Relaxed structures from a DFT study of interstitial H near the interface of Si3N4 on GaN(1-100)

They can include metastable forms and reference structures, such as a clean host or a free molecule. Learned potentials proposed many of the starting structures, and made any amorphous part.

A periodic cell (Ga80H19N150Si50, charge +1), relaxed in HSE06:
299
Lattice="12.7344 0 0 0 10.3688 0 -0.7444 -0.0573 24.4299" pbc="T T T"
Ga 4.682 2.421 0.444
Ga 7.778 2.595 0.444
Ga 10.929 2.438 0.511
N 4.556 4.469 0.527
Ga 1.461 2.531 0.647
N 1.424 9.612 0.618
N 10.814 4.457 0.739
N 1.29 4.581 0.692
N 7.685 4.61 0.7
N 10.839 9.693 0.687
Ga 1.275 7.69 0.898
Ga 10.828 7.73 0.918
Ga 4.55 7.754 0.924
N 4.729 9.693 0.856
Ga 7.708 7.714 0.958
N 7.762 9.652 0.979
N 12.536 1.925 1.546
N 9.332 1.952 1.54
Ga 12.535 10.34 1.5
N 3.087 1.937 1.598
N 6.247 1.995 1.581
Ga 2.956 5.139 1.552
Ga 3.026 10.344 1.625
Ga 9.349 0.013 1.727
Ga 6.099 5.131 1.68
Ga 9.27 5.14 1.729
Ga 12.421 5.149 1.651
Ga 6.216 0.058 1.788
N 2.909 7.087 1.753
N 6.097 7.066 1.84
N 12.41 7.104 1.84
N 9.279 7.078 1.875
Ga 12.508 2.535 3.416
Ga 3.015 2.56 3.435
Ga 9.329 2.557 3.433
N 2.955 4.525 3.442
N 12.517 9.729 3.414
Ga 6.175 2.576 3.451
N 6.117 4.517 3.514
N 9.297 4.499 3.545
N 12.462 4.493 3.481
N 2.977 9.709 3.47
Ga 2.945 7.752 3.556
Ga 6.128 7.761 3.615
Ga 9.304 7.757 3.639
Ga 12.458 7.781 3.6
N 6.162 9.723 3.587
N 9.351 9.719 3.55
Ga 1.317 5.209 4.263
Ga 4.551 -0.008 4.438
N 1.386 1.927 4.363
N 4.581 1.947 4.415
N 7.754 1.939 4.411
N 10.93 1.932 4.389
Ga 4.535 5.176 4.424
Ga 10.896 5.15 4.442
Ga 1.371 10.338 4.364
Ga 10.955 10.351 4.417
Ga 7.759 -0.01 4.468
Ga 7.711 5.16 4.456
N 1.343 7.124 4.47
N 4.518 7.121 4.499
N 7.708 7.11 4.529
N 10.899 7.101 4.528
H 2.404 4.23 5.754
Ga 1.349 2.433 6.242
Ga 10.924 2.545 6.25
N 1.491 4.461 6.172
N 1.377 9.71 6.227
Ga 4.574 2.568 6.268
Ga 7.749 2.567 6.266
N 4.535 4.536 6.284
N 7.733 4.517 6.288
N 10.945 4.502 6.284
Ga 10.905 7.741 6.334
Ga 1.373 7.753 6.295
Ga 4.56 7.774 6.316
Ga 7.727 7.754 6.341
N 4.549 9.723 6.27
N 7.754 9.708 6.284
N 10.952 9.695 6.259
Ga 6.155 -0.007 7.17
N -0.22 1.906 7.199
N 2.966 1.936 7.191
N 9.345 1.926 7.192
N 6.155 1.95 7.212
Ga 9.317 5.143 7.226
Ga 6.158 5.165 7.228
Ga 12.47 5.163 7.238
N -0.205 7.083 7.213
N 2.959 7.148 7.239
N 6.131 7.118 7.247
N 9.317 7.093 7.245
Ga -0.203 10.313 7.195
Ga 2.959 10.342 7.187
Ga 9.353 10.338 7.175
Ga 3.071 5.247 7.343
Ga 2.986 2.577 9.048
N -0.182 4.482 9.021
N -0.177 9.677 9.027
N 2.965 9.727 9.02
N 6.156 9.729 8.977
N 9.35 9.68 8.982
Ga -0.189 2.523 9.065
Ga 9.35 2.549 9.053
Ga 6.17 2.596 9.075
N 2.998 4.533 9.097
N 6.153 4.541 9.064
N 9.308 4.499 9.059
Ga -0.232 7.726 9.057
Ga 9.293 7.726 9.081
Ga 2.961 7.784 9.08
Ga 6.141 7.773 9.084
Ga 4.578 0.04 9.882
Ga 7.762 -0.018 9.878
N 10.902 7.044 9.936
Ga 10.936 10.286 9.916
N 1.421 1.912 9.998
N 7.767 1.947 9.997
N 10.953 1.875 9.972
N 4.56 1.998 10.013
Ga 1.386 5.141 9.994
Ga 10.915 5.093 9.96
N 1.36 7.096 9.954
N 4.542 7.132 9.991
N 7.704 7.107 10.038
Ga 1.399 10.326 10.006
Ga 4.607 5.182 10.056
Ga 7.722 5.156 10.051
N 7.764 9.684 11.639
N 4.62 9.782 11.647
N 10.952 9.582 11.69
Ga 10.98 2.453 11.839
N 10.913 4.396 11.751
N 1.41 4.467 11.797
Ga 10.838 7.641 11.769
Ga 1.299 7.737 11.77
Ga 4.494 7.828 11.801
Ga 1.464 2.522 11.853
Ga 7.806 2.594 11.867
Ga 4.572 2.67 11.889
N 7.667 4.546 11.906
N 4.62 4.616 11.901
Ga 7.661 7.762 11.905
N 1.437 9.693 11.859
Ga 6.234 0.044 12.552
N -0.297 6.959 12.636
Ga 9.365 10.143 12.626
N 6.182 1.965 12.651
Ga -0.231 4.961 12.723
N 2.861 7.1 12.706
N 9.389 1.734 12.79
N -0.092 1.848 12.757
Ga 9.34 4.957 12.794
Ga 2.95 5.168 12.778
N 9.278 6.938 12.766
Ga -0.226 10.243 12.758
Ga 3.145 10.334 12.776
N 6.011 7.369 12.938
N 3.038 1.929 12.984
Ga 6.132 5.302 13.06
H 6.176 2.14 13.656
N 3.852 9.16 14.136
H 11.961 9.866 14.142
Si 2.678 7.979 14.235
N 8.963 9.191 14.202
Si -0.294 7.42 14.305
N 9.306 3.879 14.37
N -0.31 4.042 14.356
N 3.174 4.346 14.421
Si 9.281 7.537 14.448
Si 5.464 8.553 14.362
N 6.378 9.969 14.374
Si 9.587 2.189 14.514
Si -0.101 2.383 14.467
N 1.064 8.447 14.612
Si 2.913 2.665 14.66
N 6.022 4.998 14.998
N 10.885 7.507 14.964
N 11.172 1.772 15.122
Si 7.885 10.038 15.188
N 1.403 2.147 15.399
N 0.293 6.287 15.423
Si 4.48 4.423 15.534
N 8.423 6.316 15.486
H 11.176 0.858 15.557
N 8.59 1.225 15.626
N 2.881 7.15 15.695
N 4.271 2.656 15.812
N 5.578 7.575 15.757
Si 9.18 4.679 15.857
Si -0.363 4.826 15.856
H 10.942 7.274 15.948
Si 6.763 6.308 16.04
Si 1.278 7.447 16.099
H 7.325 3.519 16.458
N 10.775 4.854 16.515
N 7.701 9.038 16.544
Si 4.199 7.117 16.698
H 6.726 8.792 16.68
N 2.22 0.111 16.904
N 8.253 3.554 16.877
N 4.266 5.375 16.989
Si 1.613 1.756 17.145
H 1.574 4.869 17.126
N 0.635 4.502 17.239
Si 8.648 1.879 17.295
Si 4.415 2.243 17.477
N 0.788 8.024 17.57
H 9.905 9.779 17.6
N 6.61 6.259 17.895
Si 1.031 9.723 17.862
N 12.037 9.947 17.945
N 4.773 0.605 18.036
Si 8.527 9.467 17.953
N 2.839 2.525 18.141
Si 10.861 5.339 18.126
N 3.841 8.102 18.081
Si 3.423 9.846 18.104
N 5.617 3.292 18.239
N 7.729 0.666 18.297
N 0.231 1.997 18.271
N 10.093 2.112 18.279
Si 5.373 5.092 18.252
N 10.902 7.032 18.309
Si 12.075 8.214 18.469
Si 11.494 1.048 18.708
Si 0.362 3.696 18.726
H 2.337 6.187 18.859
Si 6.203 0.278 19.025
N 9.33 5.13 18.972
N 8.454 8.075 18.964
N 11.568 4.214 19.242
N 2.084 9.847 19.242
Si 6.851 7.51 19.274
Si 9.954 3.516 19.407
Si 9.53 6.838 19.387
Si 3.42 7 19.41
N 6.036 9.008 19.402
N 4.77 5.86 19.707
Si 5.786 2.772 19.906
Si 2.751 2.889 19.859
N 1.561 4.171 19.916
H 7.497 4.354 19.894
N -0.153 8.369 20.078
H 5.332 8.934 20.131
N 11.044 0.463 20.363
N 6.014 1.179 20.51
N 4.305 3.272 20.502
Si 1.476 8.922 20.517
N 6.944 3.847 20.588
N 2.814 7.829 20.81
N 9.438 2.829 20.929
H 12.061 3.347 20.948
N 2.098 1.813 20.994
N 9.968 6.885 21.007
N 6.877 7.229 21.003
Si 4.779 4.803 21.108
H 10.683 6.185 21.214
Si 11.867 9.509 21.164
H 2.734 1.114 21.345
H 6.989 6.27 21.291
Si 1.747 4.978 21.461
Si 10.609 1.71 21.553
N -0.651 2.541 21.563
N 0.689 9.774 21.808
Si 8.012 3.234 21.873
N 3.347 5.228 21.872
Si 0.946 2.318 22.145
Si 5.881 1.012 22.296
N 1.155 6.382 22.358
Si 9.771 7.828 22.38
Si 6.929 8.268 22.438
H 11.56 3.904 22.468
Si 2.616 7.439 22.495
N 10.966 9.061 22.526
N 8.504 9.032 22.647
N 1.214 3.913 22.66
N 5.571 4.848 22.685
N 5.736 9.591 22.672
N 7.109 2.107 22.908
N 8.436 4.603 22.854
N 11.446 4.846 22.866
N 2.683 9.175 23.108
N 10.125 1.321 23.193
N 4.426 1.254 23.307
Si 0.326 5.19 23.416
Si 4.068 5.294 23.426
Si 9.821 10.02 23.377
Si 1.213 10.076 23.378
Si 6.985 5.335 23.519
Si 4.178 9.922 23.527
N 1.017 1.385 23.559
Si 9.94 5.159 23.566
N 6.883 7.031 23.646
N 9.879 6.82 23.727
N 3.733 6.921 23.683
H 0.006 6.829 24.07
H 6.957 9.847 24.423

A periodic cell (Ga80H19N150Si50, net moment 1 μB), relaxed in HSE06:
299
Lattice="12.7344 0 0 0 10.3688 0 -0.7444 -0.0573 24.4299" pbc="T T T"
Ga 4.689 2.435 0.44
Ga 7.787 2.608 0.448
Ga 10.938 2.453 0.517
N 4.587 4.479 0.479
Ga 1.467 2.55 0.644
N 1.426 9.634 0.607
N 10.807 4.467 0.705
N 1.292 4.606 0.658
N 7.694 4.623 0.688
N 10.841 9.711 0.683
N 4.739 9.709 0.847
Ga 1.277 7.712 0.887
Ga 10.825 7.747 0.911
Ga 4.563 7.77 0.909
Ga 7.713 7.725 0.96
N 7.769 9.665 0.978
N 12.547 1.944 1.545
N 9.34 1.965 1.541
Ga 2.992 5.161 1.473
Ga 12.54 10.363 1.504
Ga 3.033 -0.003 1.621
N 3.093 1.95 1.585
N 6.254 2.006 1.576
Ga 12.409 5.17 1.609
Ga 9.354 0.027 1.733
Ga 6.106 5.139 1.679
Ga 9.28 5.149 1.731
N 2.918 7.112 1.72
Ga 6.223 0.069 1.791
N 6.101 7.076 1.831
N 12.409 7.129 1.819
N 9.284 7.089 1.871
N 3.035 4.53 3.305
Ga 3.022 2.58 3.435
Ga 9.343 2.573 3.445
Ga 12.53 2.563 3.432
N 12.455 4.513 3.41
N 12.519 9.765 3.409
Ga 6.182 2.588 3.455
N 6.13 4.526 3.51
N 9.313 4.512 3.545
Ga 2.962 7.79 3.532
N 2.986 9.744 3.46
N 9.357 9.727 3.55
Ga 6.131 7.76 3.616
Ga 9.312 7.761 3.643
Ga 12.456 7.814 3.584
N 6.168 9.726 3.583
Ga 1.393 5.263 4.069
Ga 1.378 -0.01 4.382
Ga 4.558 -0.001 4.442
Ga 10.959 -0.002 4.424
N 7.763 1.942 4.409
N 10.943 1.948 4.395
N 1.403 1.964 4.402
N 4.589 1.952 4.411
Ga 4.518 5.167 4.419
N 1.352 7.193 4.405
Ga 7.764 -0.007 4.47
Ga 7.72 5.161 4.46
Ga 10.932 5.156 4.453
N 4.518 7.121 4.483
N 7.714 7.113 4.525
N 10.909 7.111 4.522
H 1.422 4.698 5.777
N 1.377 9.686 6.23
Ga 1.388 2.456 6.32
Ga 10.94 2.548 6.268
Ga 4.57 2.564 6.269
Ga 7.751 2.565 6.271
N 4.54 4.521 6.275
N 7.725 4.514 6.29
N 10.925 4.503 6.3
Ga 1.365 7.709 6.277
Ga 4.541 7.743 6.313
Ga 7.722 7.749 6.342
Ga 10.908 7.731 6.339
N 4.552 9.698 6.263
N 7.754 9.705 6.284
N 10.947 9.689 6.258
N 1.38 4.34 6.762
Ga 6.15 -0.018 7.168
N 3.006 1.883 7.221
N 6.16 1.939 7.212
N 9.345 1.921 7.198
N 12.509 1.868 7.223
Ga 9.311 5.135 7.229
Ga 6.142 5.153 7.225
N 2.951 7.093 7.227
N 6.127 7.107 7.244
N 9.309 7.089 7.246
N 12.511 7.077 7.223
Ga -0.203 10.294 7.202
Ga 2.963 10.308 7.19
Ga 9.355 10.334 7.176
Ga 3.033 5.148 7.334
Ga 12.455 5.128 7.322
N -0.184 9.661 9.041
N 2.962 9.691 9.026
N 6.153 9.717 8.977
N 9.345 9.674 8.985
Ga -0.202 2.519 9.078
Ga 9.346 2.543 9.058
Ga 2.993 2.567 9.062
Ga 6.164 2.584 9.074
N -0.251 4.47 9.134
N 6.148 4.529 9.068
N 9.291 4.493 9.071
Ga -0.241 7.71 9.057
Ga 2.951 7.74 9.06
Ga 9.285 7.719 9.08
Ga 6.133 7.761 9.078
N 3.025 4.516 9.156
Ga 4.571 0.02 9.88
Ga 7.757 10.344 9.877
Ga 10.932 10.277 9.92
N 1.419 1.897 10.007
N 7.762 1.938 10.004
N 10.938 1.861 9.99
N 4.566 1.977 10.028
Ga 1.377 5.112 9.999
Ga 10.881 5.088 10.004
N 10.884 7.042 9.951
N 1.351 7.074 9.957
N 4.54 7.121 9.994
N 7.694 7.099 10.041
Ga 1.397 10.31 10.002
Ga 7.71 5.147 10.051
Ga 4.606 5.169 10.068
N 7.759 9.677 11.643
N 10.944 9.58 11.701
N 4.616 9.772 11.652
Ga 10.968 2.449 11.845
N 10.883 4.39 11.794
N 1.404 4.457 11.818
Ga 10.829 7.64 11.774
Ga 1.295 7.725 11.761
Ga 4.488 7.819 11.794
Ga 1.458 2.514 11.853
Ga 7.798 2.589 11.867
Ga 4.572 2.661 11.891
N 7.657 4.542 11.915
N 4.624 4.609 11.922
Ga 7.651 7.755 11.901
N 1.432 9.683 11.864
Ga 6.228 0.039 12.55
N -0.304 6.955 12.64
Ga 9.356 10.14 12.63
N 6.179 1.958 12.66
Ga -0.241 4.954 12.726
N 2.856 7.094 12.709
N 9.377 1.729 12.802
N -0.099 1.843 12.764
Ga 9.321 4.954 12.814
Ga 2.945 5.16 12.78
N 9.266 6.938 12.775
Ga -0.23 10.239 12.758
Ga 3.138 10.327 12.774
N 6.003 7.366 12.943
N 3.035 1.922 12.99
Ga 6.126 5.294 13.063
H 6.175 2.131 13.665
N 3.845 9.157 14.143
H 11.964 9.866 14.148
Si 2.672 7.975 14.231
N 8.961 9.195 14.214
Si -0.299 7.418 14.305
N 9.289 3.874 14.389
N -0.319 4.038 14.364
N 3.166 4.346 14.43
Si 5.457 8.548 14.356
N 6.371 9.965 14.375
Si 9.577 2.186 14.52
Si -0.109 2.379 14.469
Si 9.276 7.539 14.451
N 1.06 8.444 14.616
Si 2.909 2.662 14.657
N 6.021 4.995 15.006
N 10.88 7.507 14.967
N 11.164 1.769 15.13
Si 7.875 10.038 15.191
N 1.398 2.147 15.4
N 0.284 6.287 15.428
H 11.168 0.848 15.548
Si 4.476 4.422 15.534
N 8.421 6.318 15.495
N 8.581 1.225 15.635
N 2.875 7.144 15.693
N 4.271 2.652 15.809
N 5.574 7.574 15.755
Si 9.174 4.679 15.869
Si -0.368 4.824 15.857
Si 6.76 6.308 16.038
H 10.938 7.273 15.95
Si 1.274 7.445 16.097
H 7.319 3.526 16.492
N 10.771 4.856 16.52
N 7.688 9.042 16.55
Si 4.194 7.117 16.692
H 6.715 8.791 16.684
N 2.222 0.113 16.898
N 8.252 3.556 16.899
N 4.261 5.376 16.991
Si 1.614 1.758 17.14
H 1.574 4.868 17.118
N 0.635 4.504 17.236
Si 8.649 1.879 17.3
Si 4.417 2.244 17.471
N 0.791 8.026 17.57
H 9.901 9.778 17.593
N 6.613 6.259 17.891
Si 1.033 9.726 17.856
N 12.04 9.951 17.942
N 4.776 0.607 18.031
Si 8.523 9.468 17.952
N 2.842 2.525 18.136
Si 10.864 5.346 18.128
N 3.84 8.107 18.074
Si 3.425 9.85 18.098
N 5.619 3.294 18.227
Si 5.375 5.095 18.245
N 7.733 0.668 18.304
N 0.235 2 18.271
N 10.098 2.114 18.279
N 10.905 7.04 18.308
Si 12.079 8.219 18.47
Si 11.498 1.052 18.707
Si 0.366 3.7 18.723
H 2.342 6.194 18.868
Si 6.203 0.279 19.024
N 9.335 5.138 18.977
N 8.452 8.077 18.961
N 11.572 4.219 19.24
N 2.086 9.857 19.235
Si 6.849 7.51 19.272
Si 9.958 3.521 19.405
Si 9.533 6.846 19.387
Si 3.426 7.011 19.408
N 6.033 9.009 19.398
N 4.781 5.873 19.699
Si 5.793 2.774 19.893
Si 2.756 2.897 19.852
N 1.57 4.181 19.903
H 7.506 4.355 19.876
N -0.147 8.377 20.078
H 5.34 8.937 20.137
N 11.047 0.467 20.36
N 6.014 1.183 20.504
N 4.313 3.28 20.486
Si 1.482 8.937 20.515
N 6.952 3.848 20.569
N 2.827 7.849 20.805
N 9.442 2.835 20.925
H 12.06 3.362 20.943
N 2.109 1.826 20.993
N 9.979 6.906 21.002
N 6.884 7.24 21.002
Si 4.789 4.809 21.092
H 10.694 6.206 21.214
Si 11.872 9.517 21.164
H 6.962 6.28 21.297
H 2.76 1.154 21.369
Si 1.757 4.993 21.447
Si 10.614 1.717 21.55
N -0.646 2.548 21.546
N 0.693 9.787 21.805
Si 8.014 3.245 21.864
N 3.358 5.229 21.855
Si 0.949 2.335 22.136
Si 5.887 1.024 22.292
N 1.169 6.401 22.341
H 11.557 3.931 22.448
Si 9.772 7.845 22.376
Si 6.935 8.282 22.438
Si 2.624 7.465 22.49
N 10.971 9.073 22.526
N 1.208 3.934 22.637
N 8.509 9.05 22.638
N 5.592 4.872 22.656
N 5.742 9.604 22.667
N 8.438 4.623 22.828
N 11.444 4.876 22.834
N 7.113 2.121 22.901
N 2.687 9.195 23.102
N 10.131 1.334 23.189
N 4.43 1.269 23.295
Si 0.325 5.214 23.395
Si 4.092 5.313 23.4
Si 9.828 10.035 23.378
Si 1.216 10.097 23.376
N 1.02 1.406 23.549
Si 9.938 5.176 23.545
Si 6.995 5.35 23.511
Si 4.185 9.937 23.524
N 6.889 7.046 23.643
N 9.874 6.835 23.718
N 3.753 6.94 23.661
H 0.007 6.848 24.054
H 6.966 9.862 24.423

A periodic cell (Ga80H19N150Si50, net moment 1 μB), relaxed in HSE06:
299
Lattice="12.7344 0 0 0 10.3688 0 -0.7444 -0.0573 24.4299" pbc="T T T"
Ga 7.786 2.59 0.45
Ga 4.684 2.417 0.452
Ga 10.938 2.435 0.524
N 4.56 4.466 0.523
N 1.425 9.607 0.618
Ga 1.465 2.524 0.661
N 10.827 4.454 0.749
N 1.29 4.574 0.693
N 7.691 4.605 0.698
N 10.843 9.687 0.69
Ga 1.276 7.686 0.909
Ga 4.554 7.749 0.929
Ga 10.834 7.722 0.929
N 4.734 9.689 0.855
Ga 7.713 7.708 0.963
N 7.768 9.647 0.979
N 9.337 1.946 1.542
Ga 12.539 10.332 1.518
N 3.094 1.929 1.601
N 12.539 1.917 1.551
N 6.256 1.986 1.575
Ga 2.953 5.138 1.558
Ga 3.03 10.337 1.638
Ga 9.354 0.007 1.735
Ga 6.103 5.123 1.684
Ga 9.278 5.134 1.738
Ga 12.441 5.14 1.691
N 2.913 7.087 1.748
Ga 6.221 0.05 1.793
N 6.102 7.059 1.837
N 12.414 7.098 1.847
N 9.282 7.072 1.878
Ga 12.514 2.535 3.431
Ga 9.339 2.553 3.444
N 2.97 4.527 3.421
N 12.521 9.711 3.419
Ga 3.022 2.552 3.452
Ga 6.187 2.565 3.451
N 6.129 4.506 3.51
N 9.305 4.493 3.547
N 12.49 4.489 3.512
N 2.977 9.692 3.472
Ga 2.937 7.729 3.567
Ga 6.132 7.746 3.619
Ga 9.311 7.748 3.648
Ga 12.474 7.755 3.618
N 6.171 9.706 3.584
N 9.355 9.711 3.552
N 1.38 1.91 4.357
N 4.61 1.909 4.399
N 7.764 1.93 4.412
N 10.933 1.924 4.393
Ga 1.365 5.143 4.402
Ga 4.54 5.158 4.428
Ga 1.372 10.333 4.379
Ga 4.555 10.334 4.44
Ga 10.961 10.344 4.423
Ga 7.717 5.149 4.464
Ga 10.909 5.138 4.462
N 1.351 7.099 4.481
N 4.524 7.108 4.495
N 7.713 7.1 4.53
N 10.901 7.094 4.535
Ga 7.763 10.351 4.471
H 2.978 3.459 5.311
Ga 1.393 2.551 6.233
N 1.374 9.695 6.23
Ga 4.566 2.562 6.259
Ga 7.749 2.563 6.271
Ga 10.936 2.55 6.259
N 1.364 4.526 6.266
N 4.569 4.536 6.284
N 7.726 4.511 6.294
N 10.909 4.501 6.298
Ga 1.361 7.736 6.306
Ga 4.542 7.747 6.322
Ga 7.723 7.749 6.344
Ga 10.905 7.739 6.346
N 4.545 9.702 6.271
N 7.753 9.704 6.286
N 10.951 9.698 6.264
Ga 6.148 -0.016 7.167
N -0.195 1.917 7.188
N 2.974 1.913 7.209
N 6.155 1.94 7.21
N 9.346 1.921 7.196
Ga 9.313 5.139 7.229
Ga 12.505 5.139 7.207
Ga 2.965 5.157 7.213
Ga 6.152 5.164 7.235
N 2.95 7.108 7.227
N 6.13 7.116 7.25
N 9.307 7.093 7.249
N 12.506 7.093 7.225
Ga -0.193 10.33 7.189
Ga 2.95 10.333 7.183
Ga 9.354 10.336 7.176
Ga 2.982 2.577 9.044
N -0.213 4.483 9.039
Ga -0.243 7.724 9.049
N -0.182 9.68 9.027
N 2.96 9.704 9.017
N 6.151 9.724 8.979
N 9.345 9.678 8.986
Ga -0.191 2.531 9.051
Ga 9.346 2.55 9.052
Ga 6.162 2.589 9.068
N 2.983 4.528 9.056
N 6.148 4.532 9.068
N 9.294 4.498 9.068
Ga 9.286 7.723 9.081
Ga 2.952 7.75 9.053
Ga 6.132 7.768 9.081
Ga 4.566 0.029 9.874
Ga 7.756 -0.02 9.875
N 10.891 7.045 9.944
Ga 10.935 10.287 9.912
N 1.416 1.905 9.999
N 7.762 1.943 9.998
N 10.948 1.873 9.972
N 4.556 1.989 10.015
Ga 1.376 5.128 9.967
Ga 10.91 5.091 9.956
Ga 4.577 5.171 10.019
Ga 7.711 5.152 10.05
N 1.35 7.089 9.951
N 4.534 7.124 9.987
N 7.694 7.104 10.042
Ga 1.397 10.319 9.996
N 7.759 9.682 11.641
N 4.615 9.776 11.646
N 10.947 9.583 11.692
Ga 1.458 2.52 11.842
Ga 10.974 2.454 11.83
N 10.901 4.397 11.759
N 1.405 4.465 11.789
Ga 10.833 7.641 11.767
Ga 1.296 7.731 11.757
Ga 4.486 7.82 11.788
Ga 7.798 2.592 11.862
Ga 4.567 2.667 11.879
N 7.659 4.544 11.911
N 4.609 4.614 11.886
Ga 7.653 7.76 11.9
N 1.433 9.688 11.858
Ga 6.226 0.042 12.547
N -0.301 6.958 12.638
Ga 9.359 10.143 12.623
N 6.175 1.963 12.652
Ga -0.236 4.958 12.713
N 2.855 7.097 12.707
N 9.382 1.733 12.791
N -0.097 1.849 12.757
Ga 9.332 4.955 12.794
Ga 2.944 5.162 12.766
N 9.27 6.938 12.769
Ga -0.229 10.243 12.751
Ga 3.138 10.33 12.769
N 6.002 7.368 12.937
N 3.034 1.925 12.985
Ga 6.12 5.297 13.046
H 6.168 2.139 13.656
N 3.845 9.16 14.139
H 11.967 9.87 14.142
Si 2.673 7.976 14.231
N 8.964 9.194 14.207
Si -0.297 7.418 14.304
N 9.3 3.878 14.374
N -0.311 4.043 14.355
N 3.171 4.345 14.417
Si 9.277 7.538 14.446
Si 5.457 8.549 14.355
N 6.373 9.965 14.372
Si 9.582 2.189 14.511
Si -0.106 2.383 14.463
N 1.06 8.444 14.617
Si 2.909 2.663 14.654
N 6.017 4.997 14.994
N 10.881 7.505 14.965
N 11.167 1.774 15.123
Si 7.879 10.037 15.186
N 1.399 2.147 15.399
N 0.287 6.287 15.43
H 11.173 0.855 15.546
Si 4.475 4.423 15.53
N 8.42 6.316 15.491
N 8.586 1.225 15.627
N 2.877 7.148 15.694
N 4.266 2.656 15.813
N 5.575 7.574 15.755
Si 9.177 4.679 15.858
Si -0.365 4.824 15.854
H 10.938 7.27 15.948
Si 6.758 6.304 16.034
Si 1.275 7.447 16.098
H 7.323 3.519 16.468
N 10.773 4.853 16.517
N 7.695 9.04 16.546
Si 4.197 7.116 16.695
H 6.722 8.785 16.678
N 2.22 0.11 16.907
N 8.253 3.554 16.883
N 4.264 5.374 16.989
Si 1.612 1.756 17.143
H 1.571 4.867 17.125
N 0.633 4.499 17.239
Si 8.649 1.877 17.295
Si 4.413 2.244 17.477
N 0.79 8.023 17.573
H 9.903 9.777 17.597
N 6.607 6.258 17.894
Si 1.032 9.722 17.865
N 12.038 9.945 17.948
N 4.774 0.605 18.034
Si 8.525 9.465 17.952
N 2.838 2.523 18.143
Si 10.861 5.337 18.128
N 3.84 8.101 18.081
Si 3.423 9.845 18.105
N 5.616 3.291 18.238
N 7.731 0.666 18.3
N 0.232 1.995 18.274
N 10.095 2.109 18.281
Si 5.371 5.091 18.252
N 10.904 7.03 18.313
Si 12.078 8.211 18.473
Si 11.495 1.045 18.712
Si 0.364 3.695 18.728
H 2.338 6.188 18.86
Si 6.203 0.278 19.024
N 9.332 5.128 18.976
N 8.455 8.072 18.962
N 11.569 4.213 19.243
N 2.086 9.846 19.244
Si 6.851 7.508 19.273
Si 9.956 3.514 19.41
Si 9.532 6.836 19.392
Si 3.42 7 19.411
N 6.036 9.007 19.399
N 4.768 5.857 19.708
Si 5.79 2.771 19.905
Si 2.752 2.889 19.863
N 1.563 4.172 19.918
H 7.504 4.35 19.894
N -0.149 8.367 20.081
H 5.343 8.934 20.137
N 11.045 0.457 20.365
N 6.013 1.176 20.508
N 4.309 3.271 20.499
Si 1.48 8.924 20.522
N 6.952 3.841 20.586
N 2.816 7.828 20.812
N 9.443 2.826 20.931
N 2.108 1.816 21.005
H 12.063 3.349 20.955
N 9.968 6.883 21.011
N 6.877 7.229 21.002
Si 4.778 4.8 21.11
H 10.674 6.176 21.222
Si 11.869 9.505 21.169
H 6.967 6.269 21.292
H 2.765 1.149 21.382
Si 1.746 4.978 21.467
Si 10.613 1.705 21.557
N -0.645 2.534 21.557
N 0.69 9.774 21.812
Si 8.017 3.231 21.877
N 3.348 5.218 21.876
Si 0.948 2.318 22.152
Si 5.883 1.01 22.298
N 1.159 6.384 22.363
Si 9.773 7.823 22.388
Si 6.933 8.265 22.442
H 11.56 3.907 22.47
Si 2.618 7.442 22.501
N 10.969 9.055 22.529
N 8.508 9.029 22.648
N 1.208 3.916 22.661
N 5.577 4.85 22.681
N 5.739 9.588 22.671
N 7.112 2.104 22.906
N 8.444 4.599 22.857
N 11.447 4.848 22.862
N 2.685 9.176 23.107
N 10.129 1.316 23.194
N 4.427 1.252 23.303
Si 0.324 5.193 23.427
Si 4.073 5.292 23.429
Si 9.828 10.016 23.385
Si 1.214 10.075 23.385
Si 6.991 5.33 23.522
Si 4.181 9.919 23.531
N 1.019 1.385 23.562
Si 9.947 5.155 23.58
N 6.889 7.027 23.646
N 9.882 6.816 23.733
N 3.742 6.922 23.68
H 0.002 6.812 24.083
H 6.965 9.844 24.424
